Calculated properties

PBE0 run on Cd4Hg2SeSTe4 (space group C2) (remark: doubtful: it includes the strain energy of another functional's geometry) finished: ΔE_mix vs. Imm2 Cd2HgSTe2 and Imm2 Cd2HgSeTe2 = -0.249 meV atom⁻¹